Calculated properties

Compound  Symmetry  Theory  Result
K2Y3BO4N2  R-3m  DD-r²SCANH with spin-orbit coupling  calculated band gap 5.67 eV
V16PdAg8Ca3O48  #75  r²SCANh  average volume per atom 14.1 Å^3/atom